## AcSeBr in P21/c
r2SCAN+rVV10 results
heat of formation: -2.36 eV atom⁻¹

## orthorhombic KO4PSr in Pnma
r2SCAN+rVV10 results
heat of formation: -2.97 eV atom⁻¹

## cubic Ta-Mo-Os compound Ta2MoOs in Fm-3m
DFT-r2SCAN results
heat of formation: -0.46 eV atom⁻¹

## tetragonal MnGaGe (manganese gallium germanide) in P4/nmm
DFT-r2SCAN results
heat of formation: -0.12 eV atom⁻¹

## tetragonal Ba-Cd-Zn compound Ba5CdZn2 in I4/mcm
r2SCAN+rVV10 results
heat of formation: -0.16 eV atom⁻¹

## Bi2Te3-type In2Te3 in R-3m
optB86b-vdW results
heat of formation: -0.25 eV atom⁻¹
measured: In2Te3 (F-43m): formation enthalpy = -47 kcal/mol (298 K)

## Sr3MgO in Pm-3m
DFT-r2SCAN results
heat of formation: -1.15 eV atom⁻¹

## orthorhombic SrZnO2 (strontium zinc oxide) in Pmc2_1
DFT-HSE06 results
heat of formation: -2.10 eV atom⁻¹

## SrLa4ON4 in I4
DFT-HSE06 results
heat of formation: -1.63 eV atom⁻¹

## orthorhombic LaGe (lanthanum germanide) in Pnma
DFT-r2SCAN results
heat of formation: -0.93 eV atom⁻¹

## orthorhombic Sc2CoP (scandium cobalt phosphide) in Amm2
DFT-r2SCAN results
heat of formation: -0.96 eV atom⁻¹

## monoclinic CdSe2Te in P2_1, no spin
HSE06+D3 results
heat of formation: -0.21 eV atom⁻¹

## rhombohedral KNd3Te4 (potassium neodymium telluride) in R-3m
r2SCAN+rVV10 results
heat of formation: -1.68 eV atom⁻¹

## orthorhombic Ho3SnTe2 (holmium tin telluride) in Immm
optB86b-vdW results
heat of formation: -1.19 eV atom⁻¹

## orthorhombic Ba3Cu3Si2 (barium copper silicide) in Cmcm
rev-vdW-DF2 results
heat of formation: -0.24 eV atom⁻¹

## monoclinic Hf5N2 (hafnium nitride) in C2/c
DFT-r2SCAN results
heat of formation: -1.18 eV atom⁻¹

## monoclinic SbSc5Se4 in C2/m
DFT-r2SCAN results
heat of formation: -1.66 eV atom⁻¹

## orthorhombic AlMoO4 (aluminum molybdenum oxide) in Cmmm
r2SCAN+U results
heat of formation: -2.55 eV atom⁻¹

## CaGeN in C2/m
DFT-r2SCAN results
heat of formation: -0.54 eV atom⁻¹

## CoNbSn half-Heusler
DFT-r2SCAN results
heat of formation: -0.30 eV atom⁻¹

## hexagonal NbMoSe4 (niobium molybdenum selenide) in P-6m2
optB86b-vdW results
heat of formation: -0.77 eV atom⁻¹

## monoclinic Ti3Ta2C4 (titanium tantalum carbide) in C2/m
DFT-r2SCAN results
heat of formation: -0.89 eV atom⁻¹

## Nb5Ge3C in P63/mcm
DFT-r2SCAN results
heat of formation: -0.61 eV atom⁻¹

## orthorhombic La2ZnO4 (lanthanum zinc oxide) in Cmce
DFT-HSE06 results
heat of formation: -2.87 eV atom⁻¹